First-principles data

Crystal; Symmetry; System; Functional; Remark; Result
IrNi5Zn6(010); Cmmm, #65; 6.1-Å-thick slab; HSE12s; -; density of electronic states g(E) within roughly 0.2 eV on either side of the Fermi level 0.357 states/eV per atom
Mg3Y2Sc(110); P4/mmm, #123; 5.2-Å-thick slab; LDA; -; density of electronic states g(E) within roughly 0.2 eV on either side of the Fermi level 1.310 states/eV per atom
Au8Ag; -; (110) film, about 12 Å thick ({100} on the underlying cubic axes); HSE; -; density of electronic states g(E) within roughly 0.2 eV on either side of the Fermi level 0.262 states/eV per atom
MnNiSe2(10-10); P-3m1, #164; 12.6-Å-thick slab; r²SCAN; -; "density of electronic states g(E) within roughly 0.2 eV on either side of the Fermi level 0.630 states/eV per atom; spin polarisation near the Fermi level -18.56 %; largest atomic spin magnetic moment 4.551 μB"
MgLaPdSi2(100); I-4m2, #119; 6.3-Å-thick slab; r²SCAN+D3(BJ)-ATM+SOC; -; density of electronic states g(E) within roughly 0.2 eV on either side of the Fermi level 0.633 states/eV per atom
LaPtAuAl2; -; slab cut parallel to the (100) plane, thickness: approx. 9 Å, indexing: ordered cell, substitution: Cd for outermost Al; GGA-PBEsol; -; density of electronic states g(E) within roughly 0.2 eV on either side of the Fermi level 0.661 states/eV per atom
Y3Cu2In3; P-62m, #189; -; HSE; -; density of electronic states g(E) within roughly 0.2 eV on either side of the Fermi level 0.465 states/eV per atom
Sr2ZnAl3(010); Cm, #8; 11.7-Å-thick slab; HSE; -; density of electronic states g(E) within roughly 0.2 eV on either side of the Fermi level 0.479 states/eV per atom
CaPd4P2; P42/mnm; (001) surface, 5.5 Å film; GGA-PBEsol; doubtful; density of electronic states g(E) within roughly 0.2 eV on either side of the Fermi level 0.747 states/eV per atom
Ti5WZn2(100); I4/mmm, #139; 4.5-Å-thick slab; BEEF-vdW; -; density of electronic states g(E) within roughly 0.2 eV on either side of the Fermi level 1.519 states/eV per atom
Pd8Au(100); I4/mmm, #139; 12.4-Å-thick slab; GGA-PBEsol; doubtful; density of electronic states g(E) within roughly 0.2 eV on either side of the Fermi level 2.115 states/eV per atom
Sr3Al2Sn2; Immm; -; HSE12s; -; density of electronic states g(E) within roughly 0.2 eV on either side of the Fermi level 0.258 states/eV per atom
TiTaB3; Cmcm; (001) surface, 6.1 Å film; HSE03; -; density of electronic states g(E) within roughly 0.2 eV on either side of the Fermi level 0.332 states/eV per atom
CaPd2InGa; -; slab cut parallel to the (100) plane, thickness: approx. 9 Å, indexing: ordered cell, substitution: Si for outermost Ga; rev-vdW-DF2; -; density of electronic states g(E) within roughly 0.2 eV on either side of the Fermi level 0.509 states/eV per atom
Ti6InSb2(10-10); P-62m, #189; 18.8-Å-thick slab; r²SCAN-L; -; density of electronic states g(E) within roughly 0.2 eV on either side of the Fermi level 1.043 states/eV per atom
Ca2CuO3; Immm, #71; -; PBEsol+U; -; density of electronic states g(E) within roughly 0.2 eV on either side of the Fermi level 0.117 states/eV per atom